With PBEsol, we obtain for wurtzite-structure Al₀.₆₇Sc₀.₃₃N with 16.7% of its cation sites occupied by B ((0001) film, -1% biaxial strain, one Al₂₄Sc₁₆B₈N₄₈ SQS) (remark: not checked against measurements) a basal-plane static dielectric constant at fixed strain of 11.77 and a low-frequency dielectric constant for E ∥ c, clamped cell of 17.20.
With LDA, we obtain for wurtzite ZnO doped with Al (12.5% of cation sites), charge-compensated by cation vacancies (6.25% of cation sites) (cell and ions relaxed to zero stress, single Zn₃₉Al₆O₄₈ SQS cell) (remark: not checked against measurements) a basal-plane static dielectric constant at fixed strain of 8.67 and a low-frequency dielectric constant for E ∥ c, clamped cell of 10.17.
With r²SCAN+rVV10, we obtain for wurtzite-type AlN with zinc substituted on 8.33% and hafnium on 8.33% of the cation sites ((0001) film, -2% biaxial strain, one Al₄₀Zn₄Hf₄N₄₈ SQS) (remark: not checked against measurements) a basal-plane static dielectric constant at fixed strain of 8.30 and a low-frequency dielectric constant for E ∥ c, clamped cell of 10.76.
Calculations on wurtzite ZnO with Ca on 25% of the cation sites (stress-free, one quasi-random Zn36Ca12O48 cell) with PBEsol (remark: not checked against measurements) yield a basal-plane static dielectric constant at fixed strain of 9.06 and a low-frequency dielectric constant for E ∥ c, clamped cell of 11.02.
With PBEsol, we obtain for wurtzite-structure GaN with 8.33% of its cation sites occupied by Sc ((0001) film, +3% biaxial strain, one Ga₄₄Sc₄N₄₈ SQS) (remark: not checked against measurements) a basal-plane static dielectric constant at fixed strain of 11.44 and a low-frequency dielectric constant for E ∥ c, clamped cell of 12.62.
With r²SCAN+rVV10, we obtain for wurtzite-type GaN with calcium substituted on 25% and germanium on 25% of the cation sites (cell and ions relaxed to zero stress, single Ga₂₄Ca₁₂Ge₁₂N₄₈ SQS cell) (remark: not checked against measurements) a basal-plane static dielectric constant at fixed strain of 11.68 and a low-frequency dielectric constant for E ∥ c, clamped cell of 12.10.
With LDA, we obtain for wurtzite Al0.67Sc0.33N with Be on 4.17% of the cation sites and O on 4.17% of the anion sites (stress-free, one quasi-random Al30Sc16Be2N46O2 cell) a basal-plane static dielectric constant at fixed strain of 9.82 and a low-frequency dielectric constant for E ∥ c, clamped cell of 14.25.
With LDA, we obtain for AlN (wurtzite), B content 16.7% of all cation sites, B in alternate (0001) layers only (Al₄₀B₈N₄₈ supercell, zero stress) a basal-plane static dielectric constant at fixed strain of 9.25 and a low-frequency dielectric constant for E ∥ c, clamped cell of 9.91.
Calculations on wurtzite-type AlN with strontium substituted on 4.17% and silicon on 4.17% of the cation sites (cell and ions relaxed to zero stress, single Al₄₄Sr₂Si₂N₄₈ SQS cell) with r2SCAN yield a basal-plane static dielectric constant at fixed strain of 8.21 and a low-frequency dielectric constant for E ∥ c, clamped cell of 10.35.
With r²SCAN+rVV10, we obtain for wurtzite AlN with B on 12.5% of the cation sites and Y on 12.5% of the cation sites (stress-free, one quasi-random Al36B6Y6N48 cell) a basal-plane static dielectric constant at fixed strain of 9.88 and a low-frequency dielectric constant for E ∥ c, clamped cell of 11.23.
With r2SCAN, we obtain for wurtzite-structure GaN with 4.17% of its cation sites occupied by B ((0001) film, -3% biaxial strain, one Ga₄₆B₂N₄₈ SQS) (remark: not checked against measurements) a basal-plane static dielectric constant at fixed strain of 8.96 and a low-frequency dielectric constant for E ∥ c, clamped cell of 10.47.
With PBEsol, we obtain for wurtzite-type GaN with calcium substituted on 8.33% and silicon on 8.33% of the cation sites (cell and ions relaxed to zero stress, single Ga₄₀Ca₄Si₄N₄₈ SQS cell) (remark: not checked against measurements) a basal-plane static dielectric constant at fixed strain of 10.68 and a low-frequency dielectric constant for E ∥ c, clamped cell of 11.70.
With PBEsol, we obtain for wurtzite GaN with Lu on 16.7% of the cation sites ((0001) film at +1% biaxial strain, one quasi-random Ga40Lu8N48 cell) (remark: not checked against measurements) a basal-plane static dielectric constant at fixed strain of 10.91 and a low-frequency dielectric constant for E ∥ c, clamped cell of 12.75.
With r²SCAN+rVV10, we obtain for wurtzite Ga0.75Sc0.25N with O on 12.5% of the anion sites and compensating vacancies on 4.17% of the cation sites (stress-free, one quasi-random Ga34Sc12N42O6 cell) (remark: not checked against measurements) a basal-plane static dielectric constant at fixed strain of 9.92 and a low-frequency dielectric constant for E ∥ c, clamped cell of 12.29.
With LDA, we obtain for wurtzite-type AlN with lithium substituted on 4.17% and tantalum on 4.17% of the cation sites (cell and ions relaxed to zero stress, single Al₄₄Li₂Ta₂N₄₈ SQS cell) a basal-plane static dielectric constant at fixed strain of 8.55 and a low-frequency dielectric constant for E ∥ c, clamped cell of 10.81.
With LDA, we obtain for wurtzite ZnO with Be on 25% of the cation sites ((0001) film at +2% biaxial strain, one quasi-random Zn36Be12O48 cell) (remark: not checked against measurements) a basal-plane static dielectric constant at fixed strain of 9.28 and a low-frequency dielectric constant for E ∥ c, clamped cell of 10.10.
With LDA, we obtain for wurtzite AlN with Ca on 8.33% of the cation sites and Si on 8.33% of the cation sites ((0001) film at +2% biaxial strain, one quasi-random Al40Ca4Si4N48 cell) (remark: not checked against measurements) a basal-plane static dielectric constant at fixed strain of 9.12 and a low-frequency dielectric constant for E ∥ c, clamped cell of 10.80.
With PBEsol, we obtain for wurtzite-structure GaN with 41.7% of its cation sites occupied by Sc ((0001) film, +1% biaxial strain, one Ga₂₈Sc₂₀N₄₈ SQS) (remark: not checked against measurements) a basal-plane static dielectric constant at fixed strain of 11.70 and a low-frequency dielectric constant for E ∥ c, clamped cell of 15.59.
Calculations on wurtzite-type GaN with calcium substituted on 12.5% and silicon on 12.5% of the cation sites (cell and ions relaxed to zero stress, single Ga₃₆Ca₆Si₆N₄₈ SQS cell) with LDA (remark: not checked against measurements) yield a basal-plane static dielectric constant at fixed strain of 10.66 and a low-frequency dielectric constant for E ∥ c, clamped cell of 11.34.
Calculations on wurtzite-type AlN with calcium substituted on 12.5% and tin on 12.5% of the cation sites (cell and ions relaxed to zero stress, single Al₃₆Ca₆Sn₆N₄₈ SQS cell) with r²SCAN+rVV10 yield a basal-plane static dielectric constant at fixed strain of 9.08 and a low-frequency dielectric constant for E ∥ c, clamped cell of 10.55.
Calculations on wurtzite-structure Al₀.₇₅Sc₀.₂₅N with 12.5% of its cation sites occupied by In (cell and ions relaxed to zero stress, single Al₃₀Sc₁₂In₆N₄₈ SQS cell) with HSE06 yield a basal-plane static dielectric constant at fixed strain of 9.27 and a low-frequency dielectric constant for E ∥ c, clamped cell of 11.99.
With r2SCAN, we obtain for wurtzite Al₀.₇₅Sc₀.₂₅N doped with Ge (6.25% of cation sites), charge-compensated by cation vacancies (2.08% of cation sites) (cell and ions relaxed to zero stress, single Al₃₂Sc₁₂Ge₃N₄₈ SQS cell) a basal-plane static dielectric constant at fixed strain of 9.35 and a low-frequency dielectric constant for E ∥ c, clamped cell of 12.20.
With LDA, we obtain for wurtzite Zn₀.₆₇Mg₀.₃₃O doped with Al (8.33% of cation sites), charge-compensated by cation vacancies (4.17% of cation sites) (cell and ions relaxed to zero stress, single Zn₂₆Mg₁₆Al₄O₄₈ SQS cell) (remark: not checked against measurements) a basal-plane static dielectric constant at fixed strain of 7.49 and a low-frequency dielectric constant for E ∥ c, clamped cell of 9.05.
With r2SCAN, we obtain for wurtzite-structure GaN with 8.33% of its cation sites occupied by Gd ((0001) film, +2% biaxial strain, one Ga₄₄Gd₄N₄₈ SQS) (remark: not checked against measurements) a basal-plane static dielectric constant at fixed strain of 10.97 and a low-frequency dielectric constant for E ∥ c, clamped cell of 12.14.